Computed values

- FeYAsS in P4/nmm, (100) surface, 8.9 Å film: DFT (PBEsol) work function φ 4.65 eV
- Ta$_3$NbO$_{10}$ in Pm, monoclinic: DFT-LDA mixing energy relative to Ta$_2$O$_5$ and Nb$_2$O$_5$ in the Pbam structure 0.536 meV atom⁻¹
- SiGe5C6 in P31m: WC (remark: doubtful: it includes the strain energy of another functional's geometry) ΔH$_f$ 0.46 eV/atom
- BiSbSTe$_2$ in R3m, rhombohedral, S-site Br, 1 out of 7: PBE+D3(BJ) calculated maximum gap around the Fermi energy 0.246 eV, calculated gap between the highest occupied and lowest unoccupied levels 0.000 eV